Within r²SCAN, scheelite-type MoCaO4 (I4_1/a, No. 88) (+1.6% biaxial strain in the (100) plane) is found to have a hole mass (harmonic mean over directions) of 2.169 m_e, an energy relative to the unstrained cell of 2.467 meV/atom and a mean in-plane stress, positive in tension of 2.137 GPa.